Calculated properties

AgCu₅Sn₂ in Pm, monoclinic, +2% equibiaxial strain in (010), other strain components zero by DFT-PBEsol (remark: doubtful) => electronic DOS in a window of about ±0.2 eV centered on the Fermi energy 0.288 states/eV per atom